We ran DFT (r2SCAN) on the (100) facet of CaBe2Ge2-type ThNi2P2 (t_film = 4.1 Å) and found that its density of states within about 0.2 eV of the Fermi level is 0.449 states/eV per atom.

We ran DFT-PBEsol on a 2D slab of ordered In0.75Ga0.25Se and found that its ionization energy is 5.97 eV.

We ran PBE+D3 on the (0001) facet of phenacite-type Ge3N4 (t_film = 4.7 Å) and found that its electron affinity is 5.62 eV.

We ran DFT-PBEsol on LiCrPBr (P3m1) and found that its lattice constant a is 3.519 Å and its lattice constant c is 6.475 Å.

We ran DFT-PBEsol on Hf2Ta3CN4 (Cm) and found that its mean distance from Ta to its 6 nearest neighbours is 2.217 Å.

When the (010) facet of ordered Co2Hf0.5Zr0.5Si2 (C2/m) (t_film = 5.5 Å) is calculated with RPBE (remark: doubtful: it includes the strain energy of another functional's geometry), the surface energy is 2.50 J/m².

We ran PET-OMat-S (machine-learned potential) on the (010) surface of Ge5STe4 (Cm) (8.1 Å film) and found that its surface energy is 0.22 J/m².

When MgCd5 (P-62m) is calculated with DFT-PBEsol, the resistivity times mean free path, ρλ (along c) is 11.19 10⁻¹⁶ Ω m² and the energy of mixing from Cd and Mg in the P63/mmc structure is -50.13 meV/atom.